Simulation summary

## Cl2 F2 K1 Mn1 in #12
r2SCAN results
remark: not the ground state
largest local magnetic moment (spin contribution): 3.353 μ_B

## Cs2 Se4 Sn1 Zn1 in #121
PBEsol results
E_form: -0.83 eV atom⁻¹

## P2 Pa1 in #129, substitutional yttrium on the protactinium site (YPa), sublattice concentration 1/8
HSE06 results
remark: doubtful
D(E) averaged from about 0.4 eV below to about 0.4 eV above E_F: 0.359 states/eV per atom

## Al1 Ru2 Sc3 in #123
r2SCAN results
atomic volume: 17.4 A^3/atom

## ScGaMgO4 in R3m, Ag substituting for Mg, 1 in 4
BLYP results
net magnetic moment of the simulation cell (spin only): 1 μ_B
largest local magnetic moment (spin contribution): 0.390 μ_B

## Al1 As1 Ga2 Se3 in #8, (010) slab, 5.8-Å-thick slab
r2SCAN results
remark: doubtful: the cell's symmetry or starting geometry may have kept it from a lower structure
surface formation energy: 0.56 J/m2

## Ca2 S1 Se3 Sr4 Te2 in #12
HSE06 results
theoretical energy band gap: 2.65 eV

## Co1 Fe2 Ni5 in #55, neutral antisite cobalt on the nickel sublattice (CoNi) (site 3 of 3), cell size N_atoms = 32
r2SCAN results
D(E) averaged from about 0.4 eV below to about 0.4 eV above E_F: 0.543 states/eV per atom
spin polarisation in the vicinity of the Fermi level: -50.28 %
net magnetic moment of the simulation cell (spin only): 45.69 μ_B
largest local magnetic moment (spin contribution): 3.124 μ_B

## Hf1 In2 in #65, (010) slab, 20.2-Å-thick slab
HSE06 results
D(E) averaged from about 0.2 eV below to about 0.2 eV above E_F: 0.291 states/eV per atom

## Ga2 O7 V2 in #12
LDA results
remark: doubtful: the gap is so narrow that the bands may be crossed or inverted
theoretical energy band gap: 0.06 eV

## ordered TiW0.5Mo0.5Te4 in #25, neutral tellurium vacancy (VTe) (next to 1 Mo and 2 Ti), cell size N_atoms = 24
HSE06 results
D(E) averaged from about 0.4 eV below to about 0.4 eV above E_F: 0.321 states/eV per atom

## Ba1 Bi1 K1 in #194
HSE12s results
theoretical smallest direct gap: 0.307 eV

## ordered W0.6Mo0.4 in #166, (0001) slab, 9.1-Å-thick slab
r2SCAN results
surface formation energy: 3.71 J/m2

## Cr1 W2, (101) film, slab thickness ca. 12 Å, Miller indices {310} in the underlying cubic lattice, Mo substitution at the outermost W positions
PBEsol results
D(E) averaged from about 0.2 eV below to about 0.2 eV above E_F: 0.787 states/eV per atom

## Ag1 Al3 Ni1 in #160
PBEsol results
lowest optical phonon frequency at Γ (imaginary shown as negative): 75.43 cm-1

## Bi2 Cs2 Hg1 Rb2 in #166, (11-20) slab, 15.9-Å-thick slab
LDA results
conduction band minimum below the vacuum level: 2.74 eV

## VMo2B2 in P4/mbm
PBEsol results
atomic volume: 10.6 A^3/atom

## Ag2 Cu3 Pd4 in #12, neutral interstitial hydrogen (H(i)), cell size N_atoms = 36
r2SCAN results
D(E) averaged from about 0.4 eV below to about 0.4 eV above E_F: 0.423 states/eV per atom

## BaSr2Pd in Cmcm
HSE06 results
remark: doubtful: it includes the strain energy of another functional's geometry
E_form: -0.39 eV atom⁻¹

## Bi1 H1 O6 Se2, neutral oxygen vacancy (VO) (site 4 of 6) in a sheet, 30-site supercell, all Δμ = 0 relative to the elemental phases
r2SCAN results
defect formation enthalpy ΔH_f: 2.44 eV

## Ca1 H6 Lu1 Na1 in #174, neutral hydrogen vacancy (VH) (10-fold site), 27-site supercell, all Δμ = 0 relative to the elemental phases
PBEsol results
defect formation enthalpy ΔH_f: 1.40 eV

## In2 Rh1, (10-10) film, thickness: approx. 13 Å
HSE12s results
D(E) averaged from about 0.2 eV below to about 0.2 eV above E_F: 0.379 states/eV per atom

## In1 Ru1 Zr1 in #63
WC results
remark: doubtful: it includes the strain energy of another functional's geometry
E_form: -0.37 eV atom⁻¹

## CaPS3, neutral P vacancy in a sheet, 40-atom cell
PBEsol results
net magnetic moment of the simulation cell (spin only): 1 μ_B
largest local magnetic moment (spin contribution): 0.155 μ_B